When the GeH2 insertion step at the H3Si–SiH2F bond is calculated with CCSD(T) (PySCF, basis: cc-pV(T+d)Z), the reaction energy is -178.81 kJ/mol. When O2 on Re(0001), with oxygen at 1/4 ML is calculated with r2SCAN (VASP) (remark: may be unconverged), the work function before O2 arrives is 5.21 eV. We ran PET-MAD (a learned potential) on a Σ17(530) grain boundary in Cu with O in hole 1 and found that its segregation energy per defect is -1.18 eV and its excess volume is 0.401 Å. We ran CCSD(T) (Psi4, basis: cc-pV(T+d)Z) on the BF insertion step at the H3Si–SiH3 bond and found that its insertion barrier is 123.41 kJ/mol. We ran DFT-r2SCAN on a (10-13) grain boundary in Ru with C substituted at the large-volume site and found that its segregation energy per defect is 1.09 eV, its boundary energy is 1.58 J/m², its excess volume is 0.975 Å and its specific resistance is 0.782 fΩ m². We ran r2SCAN (VASP, unrelaxed, k points: 4) on the phosphorus interstitial at site 3 (1 Ti and 4 Si neighbours) in an amorphous Ti0.50Si0.50 contact layer on silicon (sample 6) and found that its segregation energy from the bulk is 2.07 eV and its shift of the electron barrier is -0.014 eV. We ran r2SCAN (VASP, on a learned potential's structure, coarse mesh) on a Σ5 (210) boundary in molybdenum and found that its boundary energy is 2.215 J/m². When Sb for Si in the film (site 1, with 1 Ti and 3 Si as neighbours) at a contact of amorphous Ti0.50Si0.50 on Si, sample 4 is calculated with DFT-r2SCAN, the volume added by the dopant is 8.55 Å³, the energy left once the dopant is taken out is 9e-05 eV and the volume change left once the dopant is taken out, in size is 0.034 Å³.